Simulation summary

Within r²SCAN on r²SCAN+rVV10 geometries, reacted SiH2(NHtBu)2 (split into C8H21N2Si (on Ru) and H (on Ru)) on clean (0001) surface of ruthenium (at a coverage of 0.63/nm²) (remark: other products may be lower) is found to have a work function with the adsorbate of 4.01 eV. Within r²SCAN on r²SCAN+rVV10 geometries, reacted SiH3(NMe2) (split into C2H8NSi (on Mo and O) and H (on Mo)) on half-monolayer (2×1) phase of O in triply coordinated sites on Mo(110) (at a coverage of 0.89/nm²) (remark: other products may be lower) is found to have a work function with the adsorbate of 4.01 eV. Within r²SCAN on r²SCAN+rVV10 geometries, intact adsorbed N2H4 on clean (111) surface of iridium (at a coverage of 0.98/nm²) is found to have a work function with the adsorbate of 3.90 eV. Intact adsorbed ZrCp(NMe2)3 on bare TiN(100) surface (at a coverage of 0.86/nm²) was studied in r²SCAN on r²SCAN+rVV10 geometries, where its work function with the adsorbate equals 2.47 eV.